{"formula": "BaLaNiO4", "sg": "Cmcm", "xc": "DFT (PBEsol)", "remark": "doubtful: the average over energy may be far from the value at the Fermi level itself, and can even change the other way", "N(E) within ~0.4 eV of EF [states/eV per atom]": 0.196}
{"formula": "ZrZn3", "sg": "Pm-3m", "case": "neutral Zn vacancy, 32-atom cell, Zr-rich", "xc": "hybrid DFT (HSE06)", "remark": "doubtful: it includes the strain energy of another functional's geometry", "defect formation enthalpy ΔHf [eV]": 1.42}
{"formula": "La2ZnSi (010) surface", "sg": "P21/m", "case": "t_film = 6.2 Å", "xc": "hybrid DFT (HSE06)", "E_vac − EF [eV]": 2.89}
{"formula": "MoIr2", "case": "(001)-cut slab, ~11 Å thick ({0001} of the parent hexagonal lattice), outermost Ir replaced by Ni", "xc": "DFT (PBEsol)", "mean nearest-neighbour distance [Å]": 2.585, "thickness excluding van der Waals radii [Å]": 8.411, "distance from a substituent to the closest unsubstituted atom of the slab [Å]": 2.531}
{"formula": "CaSc4Zn5 (110) surface", "sg": "P4/mmm", "case": "t_film = 4.7 Å", "xc": "DFT (r2SCAN)", "N(E) within ~0.2 eV of EF [states/eV per atom]": 1.259}
{"formula": "LaFe2PN", "sg": "Cmcm", "xc": "PBEsol+DMFT", "largest screened d-shell local moment in the paramagnetic phase [μ_B]": 0.521, "max. instantaneous d moment [μ_B]": 1.892}
{"formula": "AgCu3Ni2Sn2 (11-20) surface", "sg": "R-3m", "case": "t_film = 10.7 Å", "xc": "DFT (PBEsol)", "N(E) within ~0.2 eV of EF [states/eV per atom]": 0.428}
{"formula": "Ta2NbMo5 (100) surface", "sg": "I4/mmm", "case": "t_film = 11.2 Å", "xc": "HSE12s", "N(E) within ~0.2 eV of EF [states/eV per atom]": 0.634}